Simulation summary

InGa3Se2S2 (P3m1), Sn(Ga) (next to 1 Ga and 3 S), 1 in 12 / PBE+D3(BJ) / lattice constant a: 3.791 Å / lattice constant c: 15.89 Å / mean distance from the doped site to its 4 nearest neighbours: 2.618 Å / change in volume per atom: 1.817 %
cadmium zinc oxide CdZn2O3 (P6_3mc), P(O) (next to 3 Cd and 1 Zn), 1 in 18 / r2SCAN / lattice constant a: 3.337 Å / lattice constant c: 16.93 Å / mean distance from the doped site to its 4 nearest neighbours: 2.408 Å / change in volume per atom: 2.417 %
In2B3N5 (Imm2), C(N) (site 1 of 3), 10% C / r2SCAN / lattice constant a: 2.847 Å / lattice constant b: 14.27 Å / lattice constant c: 4.459 Å / mean distance from the doped site to its 3 nearest neighbours: 1.703 Å / change in volume per atom: 0.650 %
lithium hafnium oxide Li8HfO6 (R-3) / PBEsol / lattice constant a: 5.441 Å / lattice constant c: 15.33 Å / density: 4.181 g/cm³ / mean distance to the nearest neighbour: 1.926 Å / mean distance from Li to its 4 nearest neighbours: 2.012 Å